[r²SCAN] Sc3TaN4 [No. 65]: total magnetic moment per atom = 0.00 μB/atom
[r²SCAN] Mn2Os(CN)6 (manganese(II) hexacyanoosmate(II)) [No. 162]: total magnetic moment per atom = 0.00 μB/atom
[GGA-PBEsol] ScZr2N [P63/mmc] (remark: the magnetic order is undecided): total magnetic moment per atom = 0.08 μB/atom
[r²SCAN] HfGeS [No. 129]: total magnetic moment per atom = 0.00 μB/atom